Simulation summary

| Compound | Space group | Case | Theory | Remark | Result |
|---|---|---|---|---|---|
| hexagonal ordered Zn₀.₂₅Mg₀.₇₅ | P6̄m2, hexagonal | - | HISS | without LO-TO splitting | highest zone-center phonon 249 cm⁻¹ |
| CdSc4Zr | P4/mmm | - | PET-MAD-S 1.6 (machine-learned potential) | - | volume 24 Å³ per atom |
| trigonal HfSnS₂Se₂ | P3̄m1, trigonal | -1.5% biaxial strain in the (0001) plane | DFT (LDA) | - | energy relative to the unstrained cell 4.990 meV/atom; mean in-plane stress, positive in tension -2.399 GPa |
| rhombohedral Sn₂Si₇C | R3m, rhombohedral | - | DFT-r2SCAN | - | formation energy 0.2 eV per atom |
| α-zinc diphosphide | P4₃2₁2, tetragonal | - | DFT-PBEsol | without LO-TO splitting | highest zone-center phonon 475 cm⁻¹ |
| ZnHg5Se4Te2 | P3m1 | - | r2SCAN+SOC | - | formation energy -0.3 eV per atom |
| Al2PAs | C2/m | - | DFT-r2SCAN | doubtful | electron effective mass 0.21 electron masses |
| tetragonal Nb₇Au | P4/mmm, tetragonal | at 16 GPa | optB88-vdW | - | volume 17 Å³ per atom |
| orthorhombic ordered Nb₀.₅Ta₀.₅Mo₂ | Cmm2, orthorhombic | - | DFT-PBEsol | - | elastic Debye temperature 399.0 K |
| tetragonal CaHfPt₂Sn | I4̄m2, tetragonal | - | rev-vdW-DF2 | without LO-TO splitting | highest zone-center phonon 185 cm⁻¹ |
| tetragonal Zr₃Ni₂Ga | P4/mmm, tetragonal | - | DFT-r2SCAN | - | volume 17 Å³ per atom |
| tetragonal BeCN₂ | I4̄m2, tetragonal | +3% biaxial strain in the (001) plane | DFT-r2SCAN | - | energy relative to the unstrained cell 9.012 meV/atom; mean in-plane stress, positive in tension 5.203 GPa |
| hexagonal SrHgSn | P6₃mc, hexagonal | - | DFT-PBEsol | - | lowest optical phonon at the zone centre (negative if imaginary) 52.39 cm⁻¹ |
| orthorhombic Ba₂Y₂AgAuSe₂Te₄ | Amm2, orthorhombic | - | DFT-PBEsol | - | formation energy -1.4 eV per atom |
| trigonal CdHg₂STe₂ | P3m1, trigonal | - | PET-OMat-S (machine-learned potential) | - | bulk modulus 38 GPa |
| MnCo | Pmma | +1% biaxial strain in the (001) plane | DFT-PBEsol | - | theoretical band gap 0.0 eV |